compound; space group; case; functional; remark; result; measured
IrRh2Ni2Al5(110) surface; P4/mmm; 6.2 Å thick film; DFT-PBEsol; -; E_surf 1.95 J/m^2; -
Mg2SiO4 (magnesium orthosilicate); Cmc2_1; -; AM05+U; -; "calculated maximum gap around the Fermi energy 4.912 eV; calculated energy gap between occupied and unoccupied states 4.912 eV"; Mg2SiO4 (forsterite, Pnma): band gap 7.8 eV
Sc2MnNiO6; P2_1/c; -; r²SCAN0; not the ground state; "calculated maximum gap around the Fermi energy 4.155 eV; calculated energy gap between occupied and unoccupied states 4.155 eV; largest on-site spin moment 2.839 μB"; -
RbCaF3; P4/mbm; -; PET-MAD-S 1.6 (machine-learned potential); -; "elastic stiffness coefficient c44 21.05 GPa; VRH Poisson's ratio 0.279; longitudinal sound velocity v_l (polycrystalline) 5.085 km/s; isotropic aggregate V_S 2.817 km/s; Debye temperature (elastic) 359.8 K"; "RbCaF3 (cubic perovskite, Pm-3m): Debye temperature 358.7 K (298 K, from elastic constants, from Hill-average sound velocities, ultrasonic pulse); RbCaF3 (perovskite, Pm-3m): Poisson's ratio 0.27 (298 K, Hill average of measured single-crystal constants, ultrasonic pulse), longitudinal speed of sound 5.028 km/s (298 K, Hill average of measured single-crystal constants, ultrasonic pulse), transverse speed of sound 2.821 km/s (298 K, Hill average of measured single-crystal constants, ultrasonic pulse)"